{"formula": "MoI2/MoSi2(110) (tetragonal phase, Mo/Si-terminated)", "xc": "rev-vdW-DF2", "nearest surface Si distance from adsorbate Mo [Å]": 2.35, "shortest bond between an Mo atom of the adsorbate and an Mo atom of the surface [Å]": 2.59, "nearest surface Mo distance from adsorbate I [Å]": 2.87, "longest molybdenum-iodine bond length in the adsorbate [Å]": 2.75}